DFT results

1. SrIr2In2 (I4/mmm): LDA (remark: doubtful: it includes the strain energy of another functional's geometry) formation energy -0.25 eV per atom